Simulation summary

Compound; Space group; Case; Method; Remark; E_form [eV]
Al4CuNi3; Pmmm; neutral vacant Al site (next to 4 Cu and 4 Ni), pure-element reservoirs, 32-atom supercell; r2SCAN; -; 1.90
Ba3Cr2S6; R-3c; neutral Ba interstitial, pure-element reservoirs, 44-atom supercell; vdW-DF2; "not the ground state; doubtful: it includes the strain energy of another functional's geometry"; 1.81
BiCa5Si2; Fmmm; neutral Ca-on-Bi antisite, pure-element reservoirs, 32-atom supercell; HSE06; doubtful: it includes the strain energy of another functional's geometry; 4.57
AuPdScZn; F-43m; neutral Pd-on-Zn antisite, pure-element reservoirs, 32-atom supercell; r2SCAN; -; -0.10